Calculated properties

Compound, Space group, System, Functional, Remark, Surface energy [J m⁻²]
(010) MnPZr surface, "Pnma, orthorhombic", 7.2 Å thick film, PBEsol, -, 2.5
(11-20) Ag2Au3In surface, "P-6m2, hexagonal", 4.4 Å thick film, HSE06, doubtful: it includes the strain energy of another functional's geometry, 0.8